We ran r2SCAN on ThTi6N2 [P-421m] and found that its volume is 15.8 Å³ per atom.

When CaMn2GeN4 [P1, no. 1] is calculated with r2SCAN, the volume is 11.3 Å³ per atom.